Simulation summary

SiH2Cl2 on the 2×1 reconstructed Ge(100) surface terminated by one H per dimer atom, coverage 0.78 per nm², intact
functional: r²SCAN+rVV10
min. nonbonded d(Si···H), Si in adsorbate, H in surface: 2.97 Å
largest change in d(Si–Cl) from the free to the adsorbed molecule: 0.006 Å
largest change in d(Si–H) from the free to the adsorbed molecule: 0.000 Å